When O$_6$SnSrTi$_2$ in Fm-3m is calculated with SevenNet-0 (machine-learned potential), the lowest zone-centre optic mode frequency (negative when imaginary) is -191.8 cm-1. We ran DFT (PBEsol) on Ba$_2$O$_6$SnZr in P4/mmm and found that its lowest zone-centre optic mode frequency (negative when imaginary) is 82.38 cm-1, its one-third of the trace of the high-frequency dielectric tensor is 4.700, its mean long-wavelength refractive index is 2.168 and its linear birefringence (e-ray index minus o-ray index) is -0.006. When CeLiBi in F-43m is calculated with PET-OMat-S (machine-learned potential), the lowest zone-centre optic mode frequency (negative when imaginary) is 106.8 cm-1. When hexagonal La2O3 in P-3m1 (+1.5% uniaxial strain along [1-100]) is calculated with MACE-MPA-0 (machine-learned potential), the lowest zone-centre optic mode frequency (negative when imaginary) is 89.74 cm-1. When Cd$_2$SSe in Pmn2$_1$ is calculated with DFT (PBE), the lowest zone-centre optic mode frequency (negative when imaginary) is 38.60 cm-1. When Hf2SiGeO8 in Imm2 is calculated with SevenNet-0+D3(BJ) (machine-learned potential), the lowest zone-centre optic mode frequency (negative when imaginary) is 83.88 cm-1. When N$_8$SnTi$_5$ in R-3m is calculated with MACE-MPA-0 (machine-learned potential), the lowest zone-centre optic mode frequency (negative when imaginary) is -103.2 cm-1. We ran PET-MAD-S 1.6 (machine-learned potential) on In$_2$PSb in R3m (under 8 GPa pressure) and found that its lowest zone-centre optic mode frequency (negative when imaginary) is 29.65 cm-1. We ran r2SCAN meta-GGA on indium monotelluride (InTe) in Fm-3m (+1% (001) biaxial strain) and found that its lowest zone-centre optic mode frequency (negative when imaginary) is 69.17 cm-1. When GeO$_5$W in I4mm is calculated with PET-OMat-S (machine-learned potential), the lowest zone-centre optic mode frequency (negative when imaginary) is -173.2 cm-1. When N$_2$ScY in P4/mmm is calculated with optB86b-vdW, the lowest zone-centre optic mode frequency (negative when imaginary) is -143.5 cm-1. We ran SevenNet-0 (machine-learned potential) on Ge$_3$MgO$_6$Zn$_2$ in P3m1 and found that its lowest zone-centre optic mode frequency (negative when imaginary) is -100.4 cm-1. When Ge$_8$Si$_5$Ta$_3$ in Pmm2 is calculated with PET-MAD-S 1.6 (machine-learned potential), the lowest zone-centre optic mode frequency (negative when imaginary) is -58.90 cm-1. We ran r2SCAN meta-GGA on BGaP$_2$ in R3m (-3% (0001) biaxial strain) and found that its lowest zone-centre optic mode frequency (negative when imaginary) is 135.4 cm-1. When GeSi in P3m1 (biaxially strained by +3.6% in the (0001) plane, cell otherwise fixed) is calculated with DFT (PBEsol), the lowest zone-centre optic mode frequency (negative when imaginary) is 64.94 cm-1. When MgSn3 in P63/mmc is calculated with DFT (PBE), the lowest zone-centre optic mode frequency (negative when imaginary) is 24.64 cm-1. We ran SevenNet-l3i5 (machine-learned potential) on GeIr$_2$Ni$_6$Si$_7$ in Pm and found that its lowest zone-centre optic mode frequency (negative when imaginary) is 75.55 cm-1. We ran PET-OMAD-S (machine-learned potential) on In$_2$Sb$_2$SeTe$_5$ in Cm and found that its lowest zone-centre optic mode frequency (negative when imaginary) is 37.22 cm-1. We ran DFT (PBE) on a sheet of ZrSnSe4 and found that its lowest zone-centre optic mode frequency (negative when imaginary) is 15.93 cm-1. We ran PBE+D3(BJ) on GaInS$_2$ in P-6m2 (in the unit cell of InGaSe$_2$) and found that its lowest zone-centre optic mode frequency (negative when imaginary) is 18.79 cm-1. We ran DFT (PBE) on Ge$_3$Si in P-6m2 (uniaxial [0001] strain of -2%) and found that its lowest zone-centre optic mode frequency (negative when imaginary) is 47.66 cm-1. When ClKO$_4$ in F-43m is calculated with DFT (PBE), the lowest zone-centre optic mode frequency (negative when imaginary) is -85.47 cm-1 and the one-third of the trace of the high-frequency dielectric tensor is 2.043. When CuAg2TeS3Br in Cm is calculated with DFT (PBE), the lowest zone-centre optic mode frequency (negative when imaginary) is 31.85 cm-1. We ran DFT-LDA on Al$_4$AsP$_2$Sb in P-42m and found that its lowest zone-centre optic mode frequency (negative when imaginary) is 87.05 cm-1. When Al$_2$Au$_3$Cu$_2$Pd$_2$ in P3m1 is calculated with EAM (force field), the lowest zone-centre optic mode frequency (negative when imaginary) is 31.36 cm-1. We ran SevenNet-0+D3(BJ) (machine-learned potential) on BaSr2MgGe2O8 in P-3m1 and found that its lowest zone-centre optic mode frequency (negative when imaginary) is -92.99 cm-1. We ran PET-OMat-S+D3(BJ) (machine-learned potential) on Ga$_3$InSe$_2$Te$_2$ in P3m1 and found that its lowest zone-centre optic mode frequency (negative when imaginary) is 20.20 cm-1. When S$_5$SeSn$_6$ in P2/m is calculated with SevenNet-0 (machine-learned potential), the lowest zone-centre optic mode frequency (negative when imaginary) is -97.40 cm-1. When CaCl$_5$V in C2/c is calculated with PET-OMat-S (machine-learned potential), the lowest zone-centre optic mode frequency (negative when imaginary) is -54.35 cm-1. When PbSSnTe in Pmmn is calculated with PET-OMat-S (machine-learned potential), the lowest zone-centre optic mode frequency (negative when imaginary) is -42.20 cm-1. When MgSe$_2$Zn in P3m1 is calculated with PET-OMat-S+D3(BJ) (machine-learned potential), the lowest zone-centre optic mode frequency (negative when imaginary) is 49.74 cm-1. When a sheet of CuSnO2 (+2.25% biaxial strain in its plane) is calculated with PET-OMAD-S (machine-learned potential), the lowest zone-centre optic mode frequency (negative when imaginary) is 151.3 cm-1.